Computed values

compound	space group	case	lab value	theory	remark	result
TaRuGe	P-6m2	-	-	GAM	-	DOS within ~0.2 eV of E_F 0.527 states/eV per atom; Fermi-surface average of v_F 5.608 10⁵ m/s; shear modulus (VRH average) 115.5 GPa; modulus of elasticity (Hill average) 295.7 GPa; elastic constant C11 427.2 GPa; elastic constant C12 191.3 GPa
Cu3Au-type Pt3In	-	Fe_In center, 1 out of 8	-	WC	-	DOS within ~0.4 eV of E_F 0.705 states/eV per atom; spin polarization around the Fermi energy 1.58 %; max. atomic spin moment m_s 3.398 μB
CdSe (cadmium selenide)	P42/mnm	(001) surface, 4.3 Å thick layer	CdSe (wurtzite, P63mc): ionisation energy 6.62 eV (photothreshold)	DFT-HSE06	-	E_vac − E_VBM 6.5 eV
In5GaAs4Sb2	Pmm2	Al_In center (site 1 of 5), 1 out of 10	-	DFT-r2SCAN	-	a-axis lattice constant 4.350 Å; b lattice parameter 4.352 Å; unit cell dimension c 18.44 Å; average distance from the dopant site to its 4 nearest neighbors 2.501 Å; per-atom volume change ΔV/V_0 -1.861 %
BaMg11Zn	C2/m	V_Ba^× center, 52-atom host supercell	-	DFT-PBEsol	-	DOS within ~0.4 eV of E_F 0.474 states/eV per atom
rutile SnO2	P42/mnm	(101) surface, 5.3 Å film	bulk SnO2 (P42/mnm): band gap 3.5 eV (approximate)	HSE12	-	calculated VBM–CBM gap 2.9 eV
Ba3Ta2O7	I4/mmm	neutral O vacancy (site 3 of 3), 24-atom cell, from the pure elements	-	TM	doubtful: it includes the strain energy of another functional's geometry	defect formation energy 6.5 eV
Pd13Tl9	P-3m1	Pd_i^× center, 44-atom host supercell	-	r²SCAN+SOC	-	DOS within ~0.4 eV of E_F 0.356 states/eV per atom